First-principles data

gallium orthotantalate (#1) / SevenNet-l3i5 (machine-learned potential) / transverse speed of sound in a polycrystal 2.901 km/s / elastic Debye temperature 433.6 K
ordered Mg$_{0.4}$Hg$_{0.4}$Zn$_{0.2}$Te (#119) / GGA-PBEsol / formation energy -0.45 eV/atom
ZrSn$_2$S$_2$Se$_4$ (#8), at p = 1 GPa / HSE06+D3 / volume 24.6 Å³/atom
Au$_4$Sn$_2$BiSb (#119) / HSE (remark: doubtful: it includes the strain energy of another functional's geometry) / formation energy -0.01 eV/atom
Hf2NbSe2Te4 (P3m1), +3% biaxial strain in the (0001) plane / LDA / density of states within about 0.2 eV of the Fermi level 0.414 states/eV per atom
CsSbTe$_2$ (#160) / vdW-DF2 (remark: doubtful) / hole mass (harmonic mean over directions) 2.147 m_e
CaIr$_2$In$_2$ (#139), initial space group I4/mmm / rMS-RPBEl / formation energy -0.24 eV/atom
FeCoNi$_3$ (#160) / BEEF-vdW / magnetic moment 1.22 μB/atom